compound & space group & case & theory & remark & result \\
\hline
BiSiTe$_3$ & R$\bar{3}$ & gap: HSE06, wavelength: 365, period: 100, width: 30, height: 150 & an index that was given by hand & with an index that was given by hand & wire-grid extinction ratio (ER) at λ = 365 nm 60.7 dB; wire-grid polarizer transmittance at 365 nm 58 %; refractive index n of the film at 365 nm 3.97; extinction coefficient k of the film at 365 nm 2.39 \\
In2SeS2 & P-3m1 & (0001) surface & r²SCAN+rVV10 & - & ionization potential 6.9 eV \\
CsHgGaS$_3$ & C2/c & temperature: 300 & Boltzmann equation in r²SCAN+rVV10 & - & orientation-averaged phonon thermal conductivity at 300 K from r²SCAN Boltzmann transport calculations 0.83 W/mK; lowest principal lattice thermal conductivity at 300 K from the phonon Boltzmann equation with r2SCAN force constants 0.38 W/mK; κ$_L$ anisotropy (max/min) at 300 K from the r²SCAN phonon BTE 2.79; mean relative phonon linewidth at 300 K (dispersion-corrected r2SCAN) 4.4 %; coherence fraction κ$_C$/(κ$_P$ + κ$_C$) at 300 K in vdW-corrected r2SCAN 30 % \\
Ba$_2$TbInSe$_5$ & Cmc2$_1$ & - & r²SCAN+rVV10 & - & incompressibility 41 GPa \\